1. BN in No. 216, substitutional Fe impurity at the B site, overall spin moment 4 μB when the defect charge is +1, 5 μB when it is 0, metastable arrangement when it is +1: HISS (remark: a lower electronic state was found; such values missed their lab check) relaxation energy (charge +1, from the geometry of charge 0) 0.43 eV, Huang Rhys factor (charge +1, from the geometry of charge 0) 3.9, effective phonon energy (charge +1, along the +1/0 configuration coordinate) 92 meV, relaxation energy (charge 0, from the geometry of charge +1) 0.48 eV, Huang Rhys factor (charge 0, from the geometry of charge +1) 4.2, effective phonon energy (charge 0, along the +1/0 configuration coordinate) 102 meV
2. sinoite (Si2N2O), substitutional Cu impurity at the Si site, total magnetic moment 1 μB for q = -2 and 0 μB for q = -3: DD-r2SCAN (remark: such values missed their lab check) relaxation energy (charge -2, from the geometry of charge -3) 0.85 eV, Huang Rhys factor (charge -2, from the geometry of charge -3) 17, effective phonon energy (charge -2, along the -2/-3 configuration coordinate) 41 meV, relaxation energy (charge -3, from the geometry of charge -2) 0.75 eV, Huang Rhys factor (charge -3, from the geometry of charge -2) 16, effective phonon energy (charge -3, along the -2/-3 configuration coordinate) 35 meV
3. InGaZnO4 in No. 10, substitutional N impurity at the O site adjacent to a H interstitial defect, ordered cation arrangement, at the O site with 2 Ga and 2 Zn nearest neighbours, mean distance 2.03 Å, net magnetization 1 μB in charge state +1 and 0 μB in charge state 0, metastable structure in charge state 0: HSE06 (remark: one charge is never the lowest (negative U); the pair isn't bound at some charges; such values missed their lab check) relaxation energy (charge +1, from the geometry of charge 0) 1.06 eV, Huang Rhys factor (charge +1, from the geometry of charge 0) 40, effective phonon energy (charge +1, along the +1/0 configuration coordinate) 22 meV, relaxation energy (charge 0, from the geometry of charge +1) 1.33 eV, Huang Rhys factor (charge 0, from the geometry of charge +1) 44, effective phonon energy (charge 0, along the +1/0 configuration coordinate) 27 meV
4. ZB GaAs, substitutional Be impurity at the Ga site adjacent to a Ga monovacancy, total magnetic moment 2 μB for q = -2 and 1 μB for q = -3: HISS (remark: the pair isn't bound at some charges; such values missed their lab check) relaxation energy (charge -2, from the geometry of charge -3) 0.23 eV, Huang Rhys factor (charge -2, from the geometry of charge -3) 18, effective phonon energy (charge -2, along the -2/-3 configuration coordinate) 12 meV, relaxation energy (charge -3, from the geometry of charge -2) 0.36 eV, Huang Rhys factor (charge -3, from the geometry of charge -2) 25, effective phonon energy (charge -3, along the -2/-3 configuration coordinate) 14 meV
5. hexagonal GaN, Ga monovacancy adjacent to a F interstitial defect, total magnetic moment 1 μB for q = +1 and 2 μB for q = 0: r2SCAN (remark: the spin is unsure; may be a broken-symmetry spin state; the same atoms are lower as another defect; such values missed their lab check) relaxation energy (charge +1, from the geometry of charge 0) 0.34 eV, Huang Rhys factor (charge +1, from the geometry of charge 0) 7.8, effective phonon energy (charge +1, along the +1/0 configuration coordinate) 32 meV, relaxation energy (charge 0, from the geometry of charge +1) 0.33 eV, Huang Rhys factor (charge 0, from the geometry of charge +1) 7.6, effective phonon energy (charge 0, along the +1/0 configuration coordinate) 31 meV
6. diamond cubic Si in No. 227, B on a lattice site adjacent to a Cr interstitial defect, total magnetic moment 4 μB for q = +1 and 5 μB for q = 0: r2SCAN (remark: one charge would lose its carrier to a band; such values missed their lab check) relaxation energy (charge +1, from the geometry of charge 0) 0.02 eV, Huang Rhys factor (charge +1, from the geometry of charge 0) 0.92, effective phonon energy (charge +1, along the +1/0 configuration coordinate) 24 meV, relaxation energy (charge 0, from the geometry of charge +1) 0.02 eV, Huang Rhys factor (charge 0, from the geometry of charge +1) 0.97, effective phonon energy (charge 0, along the +1/0 configuration coordinate) 24 meV
7. cubic diamond (C), B–vacancy pair, total magnetic moment 1 μB for q = 0 and 2 μB for q = -1: DD-r2SCAN (remark: such values missed their lab check) relaxation energy (charge 0, from the geometry of charge -1) 0.17 eV, Huang Rhys factor (charge 0, from the geometry of charge -1) 2.5, effective phonon energy (charge 0, along the 0/-1 configuration coordinate) 69 meV, relaxation energy (charge -1, from the geometry of charge 0) 0.17 eV, Huang Rhys factor (charge -1, from the geometry of charge 0) 2.5, effective phonon energy (charge -1, along the 0/-1 configuration coordinate) 68 meV
8. HfZrO4 in No. 7, substitutional Mg impurity at the Hf site adjacent to an O monovacancy, O site, 2 Hf + 1 Zr neighbours at a mean 2.11 Å, net moment 1 μB at charge -1 and 0 μB at charge -2, metastable form at charge -2: DD-r2SCAN (remark: such values missed their lab check) relaxation energy (charge -1, from the geometry of charge -2) 0.98 eV, Huang Rhys factor (charge -1, from the geometry of charge -2) 26, effective phonon energy (charge -1, along the -1/-2 configuration coordinate) 31 meV, relaxation energy (charge -2, from the geometry of charge -1) 0.87 eV, Huang Rhys factor (charge -2, from the geometry of charge -1) 24, effective phonon energy (charge -2, along the -1/-2 configuration coordinate) 29 meV